Task: estimate the r2SCAN result for KLaSiC4N8 [P21212, no. 18].
Answer: ratio of bulk to shear moduli (K/G) 2.40, vl 5.36 km s⁻¹, S-wave velocity VS 2.77 km s⁻¹, average sound velocity 3.10 km s⁻¹, Debye temperature (ΘD) 362 K and minimum phonon thermal conductivity 0.93 W/(m·K)